{"compound": "the gas-phase dissociative ionization e⁻ + Ru(vtms)(CO)4 → Ru(vtms)(CO)3 + CO⁺ + 2 e⁻", "system": "vtms: vinyltrimethylsilane", "method": "ωB97M-V//ωB97X-D3(BJ)", "remark": "not checked against measurements", "thermochemical threshold at 0 K [eV]": 15.40}
{"compound": "the gas-phase dissociative ionization e⁻ + SiCl2(NMe2)2 → SiCl2(NMe2) + NMe2⁺ (rearranged) + 2 e⁻", "method": "B2GP-PLYP-D3(BJ)//ωB97X-D3(BJ)", "remark": "not checked against measurements", "thermochemical threshold at 0 K [eV]": 9.90}
{"compound": "the gas-phase dissociative ionization e⁻ + SbCl3(NHMe2) → SbCl2(NHMe2)⁺ + Cl + 2 e⁻", "method": "B2GP-PLYP-D3(BJ)//ωB97X-D3(BJ)", "remark": "not checked against measurements", "thermochemical threshold at 0 K [eV]": 9.50}
{"compound": "the gas-phase ion-pair formation e⁻ + AlCl3(thf) → AlCl3⁻ + THF⁺ + e⁻", "system": "thf: tetrahydrofuran", "method": "CCSD(T)//ωB97X-D3(BJ)", "remark": "not checked against measurements", "thermochemical threshold at 0 K [eV]": 9.70}
{"compound": "gas-phase dissociative electron attachment e⁻ + La(NHMe)3 → La(NHMe)2⁻ + NHMe", "method": "PBE0-D3(BJ)//ωB97X-D3(BJ)", "remark": "not checked against measurements", "thermochemical threshold at 0 K [eV]": 2.94}
{"compound": "gas-phase dissociative electron attachment e⁻ + Pt(MeCp)Me → Pt(MeCp)⁻ (rearranged) + CH3", "method": "CCSD(T)//ωB97X-D3(BJ)", "remark": "not checked against measurements; a ground state's spin is unsure", "thermochemical threshold at 0 K [eV]": 1.28}
{"compound": "gas-phase dissociative ionization e⁻ + PtCpMe3 → PtMe3 + Cp⁺ + 2 e⁻", "method": "ωB97M-V//ωB97X-D3(BJ)", "remark": "not checked against measurements", "thermochemical threshold at 0 K [eV]": 11.56}
{"compound": "gas-phase ion-pair formation e⁻ + SnH2(NMe2) → SnH2⁻ + NMe2⁺ (rearranged) + e⁻", "method": "r²SCAN-D4//ωB97X-D3(BJ)", "remark": "not checked against measurements", "thermochemical threshold at 0 K [eV]": 6.27}
{"compound": "gas-phase dissociative electron attachment e⁻ + ScCl3(NMe3) → ScCl2(NMe3)⁻ + Cl", "method": "ωB97M-V//ωB97X-D3(BJ)", "remark": "not checked against measurements; a ground state's spin is unsure", "thermochemical threshold at 0 K [eV]": 5.21}
{"compound": "the gas-phase dissociative ionization e⁻ + Cr(CO)5(PF3) → Cr(CO)5 + PF3⁺ + 2 e⁻", "method": "B2GP-PLYP-D3(BJ)//ωB97X-D3(BJ)", "remark": "not checked against measurements", "thermochemical threshold at 0 K [eV]": 13.32}
{"compound": "Fe(CO)3⁻ formation by electron attachment to gas-phase FeF(CO)3 with loss of a neutral fluorine atom", "method": "CCSD(T)//ωB97X-D3(BJ)", "remark": "not checked against measurements; a large triples correction; a ground state's spin is unsure; spin-contaminated", "thermochemical threshold at 0 K [eV]": 2.71}
{"compound": "gas-phase dissociative electron attachment e⁻ + SbMe2(NEt2) → SbMe2 + NEt2⁻", "method": "PBE0-D3(BJ)//ωB97X-D3(BJ)", "remark": "not checked against measurements", "thermochemical threshold at 0 K [eV]": 1.49}
{"compound": "gas-phase dissociative electron attachment e⁻ + GaMe2(tBu) → GaMe(tBu) + CH3⁻", "method": "CCSD(T)//ωB97X-D3(BJ)", "remark": "not checked against measurements", "thermochemical threshold at 0 K [eV]": 3.16}
{"compound": "gas-phase dissociative electron attachment e⁻ + Ti(SiMe3)(OMe)3 → Ti(SiMe3)(OMe)2⁻ + OCH3", "method": "B2GP-PLYP-D3(BJ)//ωB97X-D3(BJ)", "remark": "not checked against measurements", "thermochemical threshold at 0 K [eV]": 4.10}
{"compound": "gas-phase dissociative electron attachment e⁻ + TeH(NHtBu) → TeH⁻ + NHtBu", "method": "CCSD(T)//ωB97X-D3(BJ)", "remark": "not checked against measurements", "thermochemical threshold at 0 K [eV]": -0.03}
{"compound": "the gas-phase ion-pair formation e⁻ + ScH(iPr)2 → ScH(iPr)⁺ + iPr⁻ + e⁻", "method": "ωB97M-V//ωB97X-D3(BJ)", "remark": "not checked against measurements", "thermochemical threshold at 0 K [eV]": 8.56}
{"compound": "gas-phase ion-pair formation e⁻ + RhCp(NCMe) → Rh(NCMe)⁺ (rearranged) + Cp⁻ + e⁻", "system": "NCMe: acetonitrile", "method": "PBE0-D3(BJ)//ωB97X-D3(BJ)", "remark": "not checked against measurements", "thermochemical threshold at 0 K [eV]": 7.94}
{"compound": "SnF3(CO)⁺ formation from gas-phase SnF4(CO) (e⁻ + SnF4(CO) → SnF3(CO)⁺ + F + 2e⁻)", "method": "CCSD(T)//ωB97X-D3(BJ)", "remark": "not checked against measurements", "thermochemical threshold at 0 K [eV]": 13.53}
{"compound": "gas-phase dissociative electron attachment e⁻ + HfCl2(OMe)2 → HfCl2(OMe) + OCH3⁻", "method": "CCSD(T)//ωB97X-D3(BJ)", "remark": "not checked against measurements", "thermochemical threshold at 0 K [eV]": 3.80}
{"compound": "the gas-phase dissociative electron attachment e⁻ + NbF5(NMe3) → NbF5⁻ + NMe3", "method": "B2GP-PLYP-D3(BJ)//ωB97X-D3(BJ)", "remark": "not checked against measurements", "thermochemical threshold at 0 K [eV]": -0.46}
{"compound": "gas-phase dipolar dissociation e⁻ + Fe(C6H6)(C4H6) → Fe(C4H6)⁻ + C6H6⁺ + e⁻", "system": "ligand: butadiene", "method": "B2GP-PLYP-D3(BJ)//ωB97X-D3(BJ)", "remark": "not checked against measurements; the double hybrid and the other functionals disagree; a ground state's spin is unsure", "thermochemical threshold at 0 K [eV]": 12.09}
{"compound": "the gas-phase dissociative ionization e⁻ + NbCl5(NMe3) → NbCl5⁺ + NMe3 + 2 e⁻", "method": "PBE0-D3(BJ)//ωB97X-D3(BJ)", "remark": "not checked against measurements", "thermochemical threshold at 0 K [eV]": 10.93}
{"compound": "the gas-phase dissociative electron attachment e⁻ + Cr(CO)5(OH2) → Cr(CO)5⁻ + H2O", "method": "ωB97M-V//ωB97X-D3(BJ)", "remark": "not checked against measurements", "thermochemical threshold at 0 K [eV]": -1.17}
{"compound": "gas-phase dissociative electron attachment e⁻ + LaCl3(SMe2) → LaCl3⁻ + Me2S", "method": "CCSD(T)//ωB97X-D3(BJ)", "remark": "not checked against measurements", "thermochemical threshold at 0 K [eV]": -0.42}